Relaxed structures from a DFT study of interstitial Cr in BiSbTe3 (P2/m)

They can include metastable forms and reference structures, such as a clean host or a free molecule. Learned potentials proposed many of the starting structures, and made any amorphous part.

A periodic cell (Bi10CrSb10Te30, charge +4), relaxed in r2SCAN+rVV10 with forces of up to 0.11 eV/Å left:
51
Lattice="-7.5259 8.6777 0.0044 5.0161 4.3389 10.3884 2.5098 8.6777 -10.3928" pbc="T T T"
Te 2.479 8.758 -10.297
Sb 1.185 10.859 -8.319
Bi -2.503 13.103 -8.288
Te 0.031 8.664 -6.662
Te 3.677 10.857 -6.57
Te 0.125 13.077 -6.649
Te -3.814 15.218 -6.586
Te -1.161 6.501 -3.801
Te -1.184 10.825 -3.82
Te -5.13 12.963 -3.782
Te -1.236 15.164 -3.839
Te 2.475 8.676 -3.737
Te 2.431 13.037 -3.701
Sb 1.331 6.487 -2.067
Bi -2.438 8.64 -2.099
Sb -6.369 10.864 -2.09
Bi -2.534 12.922 -2.136
Sb 1.139 15.067 -2.057
Sb 1.294 10.797 -2.012
Bi 4.999 13.094 -2.011
Bi -2.493 17.254 -2.035
Te 0.028 8.622 -0.136
Te -3.781 10.836 -0.065
Te 0.033 13.065 -0.126
Te 0.014 4.326 0.027
Te 3.774 6.528 0.001
Te -3.743 6.559 0.045
Te 3.757 10.845 0.004
Te 3.749 15.145 -0.002
Te -0.03 17.301 0.121
Sb -1.202 10.782 1.702
Sb -1.11 6.425 2.025
Bi 2.518 8.59 1.998
Sb 6.22 10.894 2.008
Bi 2.471 13.099 2.024
Sb -1.123 15.34 2.026
Bi 2.517 4.235 2.091
Bi -5.113 8.742 2.093
Te 5.079 8.682 3.687
Te -2.336 8.807 3.677
Te 1.032 10.81 3.712
Te -2.273 12.756 3.683
Te 1.262 6.448 3.796
Te 1.253 15.23 3.811
Cr -1.361 10.738 5.143
Te 3.755 6.563 6.591
Te -0.179 8.965 6.736
Te -3.592 10.832 6.66
Te -0.208 12.865 6.722
Bi 2.559 8.792 8.368
Sb -1.285 10.942 8.675

A periodic cell (Bi10CrSb10Te30, charge +4, atomic moments summing to 2.1 μB), relaxed in r2SCAN+rVV10:
51
Lattice="-7.5259 8.6777 0.0044 5.0161 4.3389 10.3884 2.5098 8.6777 -10.3928" pbc="T T T"
Te 2.503 8.707 -10.341
Sb 1.228 10.846 -8.354
Bi -2.483 13.106 -8.286
Te 0.057 8.666 -6.68
Te 0.136 13.042 -6.679
Te 3.698 10.842 -6.594
Te -3.8 15.211 -6.597
Te -1.151 6.508 -3.817
Te -1.173 10.825 -3.814
Te -1.224 15.153 -3.822
Te 2.484 8.688 -3.742
Te -5.111 12.985 -3.742
Te 2.441 13.038 -3.723
Sb 1.321 6.498 -2.078
Sb -6.38 10.867 -2.051
Bi -2.494 12.929 -2.118
Bi -2.385 8.635 -2.046
Sb 1.312 10.817 -2.04
Bi 4.992 13.109 -2.007
Sb 1.143 15.07 -2.039
Bi -2.485 17.252 -2.01
Te 0.047 8.652 -0.08
Te -3.765 10.824 -0.05
Te 0.039 13.063 -0.094
Te 0.022 4.335 -0.004
Te -3.725 6.532 0.031
Te 3.784 10.847 -0.012
Te -3.744 15.198 -0.009
Te 3.778 15.172 -0.01
Te 0.001 17.307 0.067
Sb -1.225 10.83 1.73
Sb -1.097 6.445 1.99
Bi 2.568 8.588 1.988
Bi -5.094 8.727 2.042
Sb 6.249 10.882 2.01
Bi 2.517 13.113 1.99
Sb -1.104 15.3 2.002
Bi 2.509 4.237 2.052
Te -2.334 8.763 3.613
Te -2.351 12.895 3.642
Te 5.124 8.655 3.687
Te 1.129 10.839 3.697
Te 1.278 6.452 3.762
Te 1.261 15.216 3.791
Cr -1.256 10.839 5.181
Te 3.774 6.554 6.594
Te -0.12 8.8 6.731
Te -3.614 10.851 6.678
Te -0.128 12.929 6.741
Bi 2.559 8.775 8.336
Sb -1.245 10.857 8.628

A periodic cell (Bi10CrSb10Te30, charge +2, atomic moments summing to 3.3 μB), relaxed in r2SCAN+rVV10:
51
Lattice="-7.5259 8.6777 0.0044 5.0161 4.3389 10.3884 2.5098 8.6777 -10.3928" pbc="T T T"
Sb 1.235 10.794 -8.446
Bi -2.443 13.026 -8.345
Te 0.094 8.695 -6.688
Te 3.738 10.808 -6.702
Te 0.135 12.944 -6.712
Te -3.756 15.232 -6.646
Cr -2.507 17.35 -5.201
Te -1.175 6.514 -3.791
Te -1.187 10.859 -3.77
Te -1.261 19.477 -3.759
Te 2.564 8.683 -3.693
Te -5.125 12.994 -3.719
Te 2.385 13.083 -3.694
Te -1.22 15.223 -3.703
Sb -6.292 10.775 -2.065
Bi -2.545 12.986 -2.058
Bi 4.958 13.008 -2.055
Sb 1.261 6.433 -1.989
Bi -2.438 8.67 -2.046
Sb 1.215 10.935 -1.978
Sb 1.281 15.235 -1.963
Bi -2.491 17.351 -1.816
Te -3.755 6.476 -0.064
Te 7.478 12.995 -0.066
Te 0.008 4.4 -0.002
Te 0.003 8.675 -0.008
Te -3.755 10.872 -0.031
Te 0 12.955 -0.006
Te -3.766 15.159 0.023
Te 3.764 15.183 -0.01
Te 0.056 17.375 0.048
Te 3.761 10.879 0.053
Bi -5.027 8.682 1.808
Bi 2.554 4.367 2.047
Sb -1.211 6.419 1.965
Bi 2.443 8.683 2.037
Sb -1.255 10.923 1.974
Sb 6.226 10.908 1.956
Bi 2.458 13.04 2.091
Sb -1.225 15.258 2.053
Te -2.557 8.672 3.684
Te 5.099 8.686 3.676
Te -2.394 13.039 3.708
Te 1.196 6.491 3.76
Te 1.18 10.842 3.778
Te 1.22 15.222 3.79
Te 3.801 6.468 6.585
Te -0.089 8.661 6.676
Te -0.077 13.005 6.694
Bi 2.567 8.654 8.288
Sb -1.208 10.786 8.412

A periodic cell (Bi10CrSb10Te30), relaxed in r2SCAN+rVV10 with forces of up to 0.11 eV/Å left:
51
Lattice="-7.5259 8.6777 0.0044 5.0161 4.3389 10.3884 2.5098 8.6777 -10.3928" pbc="T T T"
Sb 1.247 10.856 -8.406
Bi -2.507 13.093 -8.375
Te 0.086 8.662 -6.736
Te 0.07 12.991 -6.727
Te 3.684 10.908 -6.583
Te -3.846 15.151 -6.597
Te -1.163 6.485 -3.856
Te -1.229 10.879 -3.858
Te 2.413 8.693 -3.693
Te -5.131 13.032 -3.684
Te 2.352 13.001 -3.684
Te -1.264 15.12 -3.728
Bi -2.523 8.655 -2.283
Sb 1.226 6.462 -2.023
Sb -6.308 10.812 -1.971
Sb 1.22 10.86 -2.024
Bi -2.515 12.962 -2.034
Bi 5.021 13.007 -2.004
Sb 1.237 15.147 -1.976
Bi -2.516 17.323 -2.012
Te 0.12 4.193 -0.11
Te 7.453 12.989 -0.116
Te 0.055 13.128 -0.107
Te 3.745 6.492 -0.022
Te -0.148 8.681 0.041
Te 3.712 10.845 -0.047
Te 3.763 15.226 -0.044
Te 0.017 17.377 -0.039
Te -3.677 6.659 0.058
Te -3.674 10.708 0.088
Cr -2.448 8.67 1.702
Sb -1.127 6.391 1.89
Bi 2.444 8.685 2.004
Sb 6.274 10.839 1.958
Sb -1.155 10.986 1.97
Bi 2.495 13.039 1.997
Sb -1.232 15.236 1.966
Bi 2.539 4.325 2.06
Bi -5.213 8.703 2.061
Te 5.086 8.676 3.636
Te -2.427 13.033 3.718
Te 1.213 15.21 3.715
Te 1.243 6.508 3.758
Te 1.257 10.849 3.753
Te -2.445 8.596 4.06
Te -0.09 12.991 6.533
Te -3.718 10.852 6.624
Te 3.823 6.529 6.667
Te 0.027 8.717 6.66
Sb -1.232 10.853 8.256
Bi 2.55 8.695 8.364

A periodic cell (Bi10CrSb10Te30, atomic moments summing to 3.4 μB), relaxed in r2SCAN+rVV10:
51
Lattice="-7.5259 8.6777 0.0044 5.0161 4.3389 10.3884 2.5098 8.6777 -10.3928" pbc="T T T"
Sb 1.234 10.816 -8.465
Bi -2.468 13.025 -8.345
Te 0.082 8.673 -6.721
Te 3.749 10.812 -6.671
Te 0.124 12.977 -6.731
Te -3.794 15.213 -6.659
Cr -2.508 17.348 -5.204
Te -1.189 6.502 -3.778
Te -1.195 10.854 -3.771
Te 2.479 8.692 -3.663
Te -5.121 13.008 -3.688
Te 2.392 13.056 -3.672
Te -1.233 15.218 -3.736
Bi -2.457 8.668 -2.055
Bi 4.987 13.004 -2.064
Sb 1.256 6.464 -1.977
Sb -6.292 10.803 -2.021
Bi -2.526 12.991 -2.046
Sb 1.223 10.898 -1.948
Sb 1.282 15.217 -1.939
Bi -2.491 17.353 -1.869
Te 0.022 4.341 0.001
Te -3.737 6.486 -0.036
Te 0.003 8.675 -0.008
Te -3.759 10.867 -0.029
Te 3.742 10.872 0.024
Te -0.013 13.012 -0.012
Te 7.487 12.999 -0.039
Te -3.763 15.167 0.021
Te 3.766 15.182 -0.01
Te 0.044 17.372 0.023
Sb -1.217 6.454 1.937
Bi -5.027 8.677 1.86
Bi 2.537 4.365 2.037
Bi 2.462 8.687 2.043
Sb -1.251 10.891 1.963
Sb 6.226 10.879 1.951
Sb -1.229 15.23 2.012
Bi 2.462 13.038 2.065
Te -2.469 8.66 3.652
Te 5.099 8.675 3.672
Te -2.392 13.025 3.686
Te 1.206 6.502 3.759
Te 1.189 10.85 3.767
Te 1.228 15.216 3.781
Te 3.792 6.478 6.592
Te -3.729 10.812 6.648
Te -0.078 8.679 6.707
Te -0.078 13.021 6.702
Bi 2.559 8.655 8.313
Sb -1.206 10.814 8.42

A periodic cell (Bi10CrSb10Te30, charge -2, atomic moments summing to 2.2 μB), relaxed in r2SCAN+rVV10 with forces of up to 0.13 eV/Å left:
51
Lattice="-7.5259 8.6777 0.0044 5.0161 4.3389 10.3884 2.5098 8.6777 -10.3928" pbc="T T T"
Sb 1.249 10.837 -8.398
Bi -2.477 13.041 -8.274
Te 0.108 8.542 -6.734
Te 3.713 10.854 -6.7
Te -3.908 15.131 -6.592
Te 0.007 13.279 -6.539
Te -1.241 10.843 -3.76
Te -5.044 13.216 -3.751
Te -1.208 15.25 -3.757
Te -1.186 6.516 -3.749
Te 2.473 8.784 -3.686
Te 2.384 12.984 -3.74
Sb -6.291 10.82 -2.15
Bi 4.97 12.96 -2.063
Sb 1.271 6.514 -2.012
Bi -2.484 8.668 -1.972
Sb 1.227 10.828 -1.986
Bi -2.511 13.069 -2.046
Sb 1.28 15.159 -2.025
Bi -2.464 17.356 -1.999
Te -0.098 21.39 -0.078
Te -0.005 4.437 0.021
Te -3.739 6.486 0.008
Te 3.776 6.549 0.004
Te 0.008 8.707 0.012
Te 3.712 10.839 0.017
Te -3.715 10.873 -0.011
Te 0.005 13.057 -0.026
Te 3.779 15.192 -0.039
Te 0.052 17.313 -0.017
Cr 1.12 1.947 0.614
Sb 6.219 10.748 2.004
Sb -1.185 10.889 2.017
Bi 2.552 13.042 1.995
Sb -1.231 15.204 1.957
Bi 2.523 4.468 2.105
Sb -1.257 6.567 2.136
Bi -4.994 8.53 2.067
Bi 2.486 8.705 2.084
Te 5.054 8.551 3.731
Te -2.36 8.778 3.723
Te -2.379 13.021 3.708
Te 1.231 10.914 3.779
Te 1.225 15.192 3.769
Te 1.204 6.568 3.876
Te 3.765 6.467 6.614
Te -0.01 8.598 6.613
Te -3.681 10.852 6.624
Te -0.077 12.984 6.732
Bi 2.494 8.647 8.33
Sb -1.251 10.789 8.384

A periodic cell (Bi10CrSb10Te30, charge -2, atomic moments summing to 3.4 μB), relaxed in r2SCAN+rVV10:
51
Lattice="-7.5259 8.6777 0.0044 5.0161 4.3389 10.3884 2.5098 8.6777 -10.3928" pbc="T T T"
Sb 1.25 10.82 -8.515
Bi -2.476 13.037 -8.338
Te 0.128 12.965 -6.755
Te 0.09 8.668 -6.744
Te 3.754 10.788 -6.663
Te -3.814 15.209 -6.635
Cr -2.466 17.329 -5.245
Te -1.187 6.504 -3.78
Te -1.205 10.862 -3.775
Te -5.122 13.049 -3.668
Te -1.235 15.238 -3.735
Te 2.495 8.713 -3.637
Te 2.388 13.059 -3.642
Bi -2.464 8.665 -2.059
Bi -2.54 12.981 -2.062
Bi 4.996 12.986 -2.073
Sb 1.272 6.465 -1.953
Sb -6.285 10.763 -1.987
Sb 1.235 10.888 -1.912
Sb 1.268 15.19 -1.882
Bi -2.492 17.348 -1.874
Te 0.027 4.337 0.001
Te -3.734 6.486 -0.04
Te -0.003 8.677 -0.006
Te -3.767 10.865 -0.028
Te 3.736 10.866 0.026
Te -0.022 13.028 -0.008
Te 7.48 12.988 -0.033
Te -3.754 15.177 0.026
Te 3.767 15.185 -0.011
Te 0.051 17.388 0.017
Sb -1.237 6.446 1.916
Bi -5.024 8.682 1.859
Sb -1.267 10.919 1.945
Sb 6.235 10.906 1.938
Bi 2.54 4.372 2.05
Bi 2.458 8.687 2.049
Sb -1.231 15.278 1.979
Bi 2.462 13.042 2.051
Te -2.483 8.641 3.626
Te 5.09 8.632 3.664
Te -2.4 12.992 3.664
Te 1.208 6.491 3.773
Te 1.187 10.865 3.763
Te 1.232 15.223 3.772
Te 3.792 6.467 6.599
Te -3.714 10.806 6.631
Te -0.081 8.692 6.732
Te -0.077 13.074 6.707
Bi 2.56 8.652 8.318
Sb -1.209 10.779 8.43

A periodic cell (Bi10CrSb10Te30, charge +1, atomic moments summing to 4 μB), relaxed in r2SCAN+rVV10:
51
Lattice="-7.5259 8.6777 0.0044 5.0161 4.3389 10.3884 2.5098 8.6777 -10.3928" pbc="T T T"
Sb 1.23 10.814 -8.445
Bi -2.463 13.028 -8.344
Te 0.08 8.672 -6.702
Te 3.742 10.808 -6.671
Te 0.126 12.976 -6.715
Te -3.8 15.213 -6.659
Cr -2.509 17.348 -5.204
Te -1.179 6.505 -3.779
Te -1.191 10.857 -3.772
Te 2.484 8.692 -3.672
Te -5.122 13.009 -3.706
Te 2.394 13.055 -3.687
Te -1.226 15.224 -3.734
Bi -2.459 8.668 -2.056
Bi 4.983 13 -2.064
Sb 1.252 6.458 -1.982
Sb -6.294 10.8 -2.038
Sb 1.218 10.899 -1.961
Bi -2.536 12.989 -2.048
Sb 1.286 15.216 -1.959
Bi -2.497 17.355 -1.867
Te 0.02 4.342 0.004
Te -3.736 6.482 -0.036
Te 0.003 8.676 -0.008
Te -3.758 10.865 -0.027
Te 3.744 10.878 0.024
Te -0.012 13.011 -0.016
Te 7.488 12.999 -0.042
Te -3.764 15.167 0.019
Te 3.766 15.182 -0.011
Te 0.045 17.372 0.024
Sb -1.213 6.456 1.95
Bi -5.023 8.676 1.859
Bi 2.545 4.366 2.039
Bi 2.464 8.688 2.044
Sb -1.246 10.898 1.968
Sb 6.225 10.882 1.957
Sb -1.225 15.232 2.027
Bi 2.463 13.042 2.067
Te -2.478 8.664 3.661
Te 5.099 8.676 3.681
Te -2.393 13.025 3.699
Te 1.199 6.499 3.761
Te 1.183 10.848 3.769
Te 1.218 15.212 3.786
Te 3.802 6.478 6.589
Te -3.722 10.813 6.648
Te -0.078 8.678 6.69
Te -0.077 13.018 6.69
Bi 2.558 8.651 8.31
Sb -1.204 10.811 8.415

A periodic cell (Bi10CrSb10Te30, charge +3, atomic moments summing to 2.7 μB), relaxed in r2SCAN+rVV10:
51
Lattice="-7.5259 8.6777 0.0044 5.0161 4.3389 10.3884 2.5098 8.6777 -10.3928" pbc="T T T"
Te 2.485 8.719 -10.33
Sb 1.213 10.843 -8.352
Bi -2.492 13.103 -8.304
Te 0.047 8.663 -6.676
Te 0.112 13.038 -6.677
Te 3.685 10.854 -6.597
Te -3.814 15.214 -6.609
Te -1.177 6.499 -3.803
Te -1.203 10.82 -3.787
Te -1.243 15.14 -3.797
Te 2.46 8.686 -3.73
Te -5.131 12.994 -3.725
Te 2.416 13.032 -3.699
Sb 1.294 6.506 -2.052
Bi -2.526 12.929 -2.091
Bi -2.417 8.629 -2.038
Sb 1.291 10.817 -2.026
Sb -6.402 10.89 -2.024
Bi 4.976 13.099 -2.001
Sb 1.118 15.069 -2.009
Bi -2.506 17.251 -2.003
Te 0.028 8.634 -0.074
Te 0.024 13.067 -0.079
Te 0 4.337 -0.002
Te -3.744 6.534 0.04
Te 3.761 6.513 -0.01
Te -3.786 10.82 -0.044
Te 3.763 10.846 -0.007
Te 3.765 15.176 -0.002
Te -0.02 17.303 0.066
Sb -1.24 10.819 1.737
Bi 2.493 4.244 2.038
Sb -1.125 6.447 1.996
Bi 2.55 8.593 1.994
Bi -5.109 8.727 2.042
Sb 6.232 10.875 2.006
Bi 2.503 13.115 1.995
Sb -1.119 15.299 1.997
Te -2.346 8.759 3.618
Te -2.368 12.875 3.636
Te 5.111 8.658 3.686
Te 1.124 10.847 3.699
Te 1.258 6.457 3.758
Te 1.242 15.23 3.786
Cr -1.262 10.839 5.191
Te 3.754 6.556 6.615
Te -0.141 8.811 6.75
Te -3.638 10.842 6.686
Te -0.162 12.932 6.761
Bi 2.526 8.77 8.348
Sb -1.272 10.869 8.641

A periodic cell (Bi10CrSb10Te30, charge +3, atomic moments summing to 2.7 μB), relaxed in r2SCAN+rVV10:
51
Lattice="-7.5259 8.6777 0.0044 5.0161 4.3389 10.3884 2.5098 8.6777 -10.3928" pbc="T T T"
Te 2.486 8.683 -10.349
Sb 1.238 10.949 -8.381
Bi -2.451 13.05 -8.292
Te -0.072 8.694 -6.673
Te 3.654 10.857 -6.555
Te 0.099 13.05 -6.638
Te -3.853 15.154 -6.58
Cr -2.503 8.714 -5.154
Te -1.257 15.14 -3.755
Te -1.288 6.596 -3.719
Te 2.406 8.691 -3.682
Te -1.304 10.785 -3.681
Te -5.192 13.114 -3.651
Te 2.405 13.013 -3.649
Bi -2.465 17.348 -2.058
Sb 1.212 6.616 -1.968
Bi -2.629 13.047 -1.994
Bi 5.073 13.014 -2.016
Sb 1.189 15.108 -2.019
Sb 1.294 10.802 -1.919
Sb -6.353 10.961 -1.948
Bi -2.548 8.701 -1.732
Te -0.033 4.298 0.031
Te 3.739 6.522 0.044
Te 3.746 10.822 -0.038
Te -0.085 12.991 -0.011
Te 3.76 15.238 -0.014
Te -0.016 17.425 0.032
Te -3.82 6.469 0.096
Te 0.031 8.702 0.1
Te -3.794 10.877 0.126
Bi 2.486 13.021 1.822
Sb 6.305 10.755 2.015
Sb -1.347 10.909 2
Sb -1.316 15.097 2.015
Bi 2.396 4.372 2.135
Sb -1.249 6.598 2.1
Bi -5.12 8.699 2.115
Bi 2.557 8.696 2.103
Te 5.139 8.588 3.723
Te -2.456 8.689 3.739
Te 1.191 6.562 3.839
Te 1.253 10.938 3.785
Te -2.467 13.028 3.753
Te 1.248 15.105 3.787
Te -3.708 10.863 6.634
Te 3.798 6.551 6.665
Te -0.155 8.646 6.721
Te 0.047 13.042 6.749
Bi 2.393 8.658 8.386
Sb -1.303 10.764 8.463

A periodic cell (Bi10CrSb10Te30, charge +2, atomic moments summing to 3.4 μB), relaxed in r2SCAN+rVV10:
51
Lattice="-7.5259 8.6777 0.0044 5.0161 4.3389 10.3884 2.5098 8.6777 -10.3928" pbc="T T T"
Te 2.476 8.713 -10.368
Sb 1.321 10.857 -8.363
Bi -2.617 13.098 -8.327
Te 0.072 8.719 -6.66
Te 0.092 13.103 -6.717
Te 3.714 10.848 -6.606
Te -3.86 15.236 -6.572
Cr 1.222 15.227 -5.174
Te -1.253 10.848 -3.761
Te -1.241 6.515 -3.749
Te 2.392 8.725 -3.67
Te -5.114 13.068 -3.678
Te -1.183 15.211 -3.694
Te 2.381 13.113 -3.594
Bi -2.54 8.643 -2.055
Sb 1.241 6.523 -1.978
Sb 1.143 10.813 -1.987
Sb -6.288 10.874 -2.018
Bi -2.529 12.96 -1.979
Bi 5.013 13.096 -1.984
Bi -2.566 17.448 -1.971
Sb 1.212 15.206 -1.756
Te -0.021 4.347 -0.015
Te -3.814 6.522 -0.005
Te 3.733 6.539 0.022
Te -0.024 8.738 -0.018
Te -3.797 10.896 0.03
Te 3.733 10.858 0.022
Te -0.037 13.023 0.063
Te 3.749 15.234 0.059
Te -0.046 17.414 0.066
Sb -1.281 6.546 1.798
Bi 2.498 4.303 2.021
Bi -5.091 8.659 2.04
Bi 2.459 8.793 2.033
Sb -1.211 10.938 2.033
Sb -1.306 15.232 2.028
Sb 6.214 10.877 2.059
Bi 2.475 13.107 2.102
Te -2.451 8.65 3.639
Te 1.114 6.554 3.749
Te 5.045 8.693 3.727
Te -2.453 13.034 3.717
Te 1.189 10.91 3.813
Te 1.18 15.237 3.8
Te 3.787 6.527 6.626
Te -3.787 10.912 6.659
Te -0.14 13.041 6.704
Te -0.154 8.661 6.758
Bi 2.544 8.658 8.384
Sb -1.395 10.896 8.41

A periodic cell (Bi10CrSb10Te30, charge -1, atomic moments summing to 2.8 μB), relaxed in r2SCAN+rVV10 with forces of up to 0.12 eV/Å left:
51
Lattice="-7.5259 8.6777 0.0044 5.0161 4.3389 10.3884 2.5098 8.6777 -10.3928" pbc="T T T"
Sb 1.336 10.908 -8.411
Bi -2.473 13.027 -8.335
Te 0.112 8.659 -6.751
Te 0.149 12.978 -6.721
Te 3.778 10.837 -6.604
Te -3.366 15.237 -6.462
Cr 1.53 6.081 -5.964
Te -1.17 6.485 -3.777
Te -1.209 10.834 -3.787
Te -5.086 13.188 -3.789
Te 2.451 8.7 -3.685
Te -1.056 15.202 -3.722
Te 2.442 13.038 -3.642
Bi -2.441 12.995 -2.09
Sb 1.289 6.492 -1.99
Bi -2.454 8.673 -2.042
Sb -6.278 10.698 -2.01
Bi 5.033 12.963 -1.992
Bi -2.452 17.319 -2.026
Sb 1.309 10.859 -1.942
Sb 1.29 15.207 -1.908
Te -7.418 8.75 -0.073
Te -3.743 10.858 -0.06
Te 0.052 4.324 -0.015
Te -3.744 6.494 -0.008
Te 0.008 8.657 -0.017
Te 3.72 10.801 0.039
Te -0.002 13.006 -0.04
Te -3.745 15.169 -0.008
Te 3.854 15.185 0.049
Te 0.017 17.361 0.034
Sb 6.265 11.033 1.834
Sb -1.202 6.495 1.926
Sb -1.23 10.817 1.936
Bi 2.53 4.341 2.037
Bi -4.95 8.723 2.023
Bi 2.497 8.653 2.045
Bi 2.454 13.018 2.017
Sb -1.224 15.172 1.991
Te -2.345 8.669 3.653
Te 1.22 10.839 3.75
Te -2.382 12.94 3.655
Te 1.193 6.46 3.759
Te 4.936 8.306 3.841
Te 1.205 15.191 3.779
Te -3.705 10.838 6.636
Te 3.75 6.398 6.655
Te -0.055 8.666 6.711
Te -0.081 12.963 6.689
Bi 2.562 8.625 8.366
Sb -1.237 10.792 8.393

A periodic cell (Bi10CrSb10Te30, charge -1, atomic moments summing to 2.8 μB), relaxed in r2SCAN+rVV10 with forces of up to 0.14 eV/Å left:
51
Lattice="-7.5259 8.6777 0.0044 5.0161 4.3389 10.3884 2.5098 8.6777 -10.3928" pbc="T T T"
Sb 1.309 10.926 -8.453
Bi -2.464 13.065 -8.368
Te 0.099 8.702 -6.785
Te 0.138 12.979 -6.764
Te 3.767 10.848 -6.651
Te -3.27 15.262 -6.449
Cr 1.679 5.844 -6.115
Te -1.261 10.834 -3.868
Te -1.173 6.483 -3.841
Te -5.082 13.145 -3.805
Te 2.462 8.709 -3.746
Te 2.442 13.031 -3.671
Te -1.02 15.218 -3.749
Sb 1.283 6.489 -2.071
Bi -2.468 8.685 -2.125
Bi -2.425 12.994 -2.15
Bi -2.464 17.321 -2.054
Sb -6.305 10.685 -2.018
Sb 1.32 10.84 -1.984
Bi 5.01 12.965 -2.03
Sb 1.27 15.224 -1.912
Te 0.04 4.357 -0.068
Te -3.769 6.5 -0.056
Te -7.424 8.737 -0.103
Te -0.028 8.653 -0.069
Te -3.739 10.878 -0.106
Te 0 13.009 -0.091
Te -3.76 15.17 -0.054
Te 3.65 10.799 -0.035
Te 3.864 15.194 0.014
Te 0.007 17.356 -0.005
Sb 6.198 11.072 1.822
Sb -1.204 6.52 1.869
Sb -1.238 10.834 1.905
Sb -1.263 15.156 1.949
Bi 2.497 4.353 1.993
Bi -4.956 8.744 1.977
Bi 2.467 8.651 1.975
Bi 2.442 13.068 2.008
Te -2.341 8.701 3.601
Te -2.409 12.932 3.617
Te 1.156 6.472 3.714
Te 1.225 10.853 3.706
Te 1.171 15.213 3.733
Te 4.878 8.252 3.808
Te 3.732 6.401 6.64
Te -3.725 10.836 6.601
Te -0.116 12.971 6.647
Te -0.066 8.671 6.675
Bi 2.538 8.653 8.326
Sb -1.259 10.786 8.35

A periodic cell (Bi10CrSb10Te30), relaxed in r2SCAN+rVV10 with forces of up to 0.21 eV/Å left:
51
Lattice="-7.5259 8.6777 0.0044 5.0161 4.3389 10.3884 2.5098 8.6777 -10.3928" pbc="T T T"
Bi -2.512 12.995 -8.47
Sb 1.355 10.922 -8.439
Te 0.105 12.997 -6.794
Te 3.762 10.81 -6.665
Te 0.041 8.731 -6.578
Te -3.568 15.16 -6.554
Cr 1.363 6.408 -5.683
Te -1.053 6.45 -3.937
Te -5.158 13.231 -3.9
Te 2.318 8.486 -3.83
Te -1.193 10.912 -3.809
Te -1.093 15.214 -3.795
Te 2.403 13.039 -3.726
Bi -2.511 13.067 -2.181
Bi -2.533 17.283 -2.153
Bi -2.415 8.709 -2.099
Sb -6.33 10.626 -2.086
Bi 4.976 12.917 -2.094
Sb 1.255 6.479 -1.963
Sb 1.222 10.968 -1.952
Sb 1.282 15.258 -1.975
Te -3.734 10.794 -0.165
Te -3.722 6.476 -0.098
Te 0.011 12.986 -0.13
Te 3.828 15.192 -0.068
Te -0.028 17.379 -0.062
Te 0.018 4.248 -0.023
Te 0.03 8.679 -0.031
Te 3.792 10.811 0.021
Te -3.761 15.17 -0.032
Sb -1.205 6.497 1.888
Bi -4.991 8.687 1.938
Sb -1.235 10.785 1.881
Bi 2.544 4.349 2.004
Bi 2.524 12.964 1.98
Sb -1.213 15.238 2.047
Bi 2.608 8.687 2.054
Sb 6.366 11.016 2.176
Te -2.387 8.637 3.593
Te -2.38 12.969 3.621
Te 1.242 6.463 3.708
Te 1.202 10.833 3.686
Te 1.229 15.175 3.705
Te 5.091 8.523 3.933
Te 3.752 6.339 6.54
Te -0.036 8.666 6.629
Te -3.729 10.797 6.568
Te -0.045 12.951 6.62
Bi 2.605 8.568 8.243
Sb -1.221 10.777 8.339
Te -2.436 13.063 10.236

A periodic cell (Bi10CrSb10Te30, charge +1, atomic moments summing to 4 μB), relaxed in r2SCAN+rVV10:
51
Lattice="-7.5259 8.6777 0.0044 5.0161 4.3389 10.3884 2.5098 8.6777 -10.3928" pbc="T T T"
Sb 1.353 10.883 -8.462
Bi -2.459 12.963 -8.457
Te 0.124 8.612 -6.809
Te 0.122 12.982 -6.76
Te -3.776 15.168 -6.724
Cr 1.266 6.486 -5.27
Te -1.19 6.486 -3.781
Te -1.186 10.839 -3.814
Te 2.442 12.997 -3.767
Te -1.157 15.164 -3.835
Te 2.46 8.645 -3.716
Te -5.089 13.05 -3.704
Bi -2.501 8.699 -2.053
Sb -6.313 10.768 -2.051
Sb 1.22 10.825 -2.062
Bi 5.045 12.949 -2.118
Bi -2.437 13.026 -2.077
Sb 1.298 15.149 -2.087
Bi -2.412 17.307 -2.086
Sb 1.267 6.487 -1.903
Te -3.728 6.491 -0.059
Te -3.754 10.843 -0.065
Te 3.783 10.814 -0.075
Te 0.03 12.999 -0.063
Te 3.81 15.156 -0.057
Te 0.047 17.316 -0.073
Te 0.029 4.311 -0.035
Te 0.009 8.68 -0.046
Te -3.722 15.179 -0.049
Sb 6.313 10.825 1.783
Bi 2.494 12.969 1.947
Sb -1.16 15.161 1.942
Bi 2.539 4.37 1.999
Sb -1.237 6.504 1.954
Bi -4.992 8.72 1.952
Bi 2.468 8.684 1.964
Sb -1.241 10.845 1.959
Te -2.406 8.653 3.642
Te 5.122 8.66 3.595
Te -2.381 12.999 3.649
Te 1.254 2.174 3.715
Te 1.229 6.504 3.72
Te 1.215 10.835 3.708
Te 1.249 15.159 3.695
Te 3.819 6.462 6.551
Te -0.041 8.67 6.631
Te -3.683 10.813 6.562
Te -0.063 13.01 6.641
Bi 2.543 8.595 8.322
Sb -1.217 10.807 8.324
Te -2.48 13.01 10.312
